Computed values

wurtzite MgTe [P63mc]
functional: r2SCAN
ρ: 3.73 g/cc
decomposition energy (negative if stable): -526 meV per atom
cohesive energy per atom: 3.05 eV per atom
measured: density = 3.85 g/cm³ (wurtzite); MgTe (phase not stated): cohesive energy = 571 kJ/mol (heats of formation)

TiTeSe4 [C2/m, #12]
functional: optB86b-vdW
ρ: 5.29 g/cc
Fermi-level density of states: 0.081 per eV per atom

Zn4Al [P-3m1, #164]
functional: PBEsol
ρ: 6.61 g/cc
Fermi-level density of states: 0.23 per eV per atom

CsSbO2 [C2/c, #15]
functional: r²SCAN+rVV10
ρ: 5.16 g/cc
decomposition energy (negative if stable): -39 meV per atom
cohesive energy per atom: 4.00 eV per atom

AuThN [R-3m, #166]
functional: r²SCAN+rVV10
ρ: 11.89 g/cc
cohesive energy per atom: 6.35 eV per atom

Ba2Pd2As [Immm, #71]
functional: r2SCAN
ρ: 7.28 g/cc
decomposition energy (negative if stable): 127 meV per atom
cohesive energy per atom: 3.84 eV per atom
Fermi-level density of states: 0.35 per eV per atom

orthorhombic BiSbSe3 [Pnma, #62]
functional: r²SCAN+rVV10
ρ: 6.73 g/cc
decomposition energy (negative if stable): 5 meV per atom
cohesive energy per atom: 3.05 eV per atom

CaAgSi [Imm2, #44]
functional: r2SCAN
ρ: 4.75 g/cc
decomposition energy (negative if stable): 1 meV per atom
cohesive energy per atom: 3.65 eV per atom
Fermi-level density of states: 0.26 per eV per atom

Pr4Mg4H [P4/mmm, #123]
functional: r2SCAN
ρ: 4.58 g/cc
Fermi-level density of states: 0.695 per eV per atom

Li2ZrCl6 [R-3, #148]
functional: r²SCAN+rVV10
ρ: 2.63 g/cc
decomposition energy (negative if stable): -23 meV per atom
cohesive energy per atom: 4.07 eV per atom
measured: Li2ZrCl6 (phase not stated): density = 2.5 g/cm³ (298 K)

Pa2C2BrCl [P4mm]
functional: r2SCAN
ρ: 8.35 g/cc
cohesive energy per atom: 6.31 eV per atom

BaZnCl4 [Pnna, #52]
functional: r²SCAN+rVV10
ρ: 3.41 g/cc
decomposition energy (negative if stable): -4 meV per atom
cohesive energy per atom: 3.76 eV per atom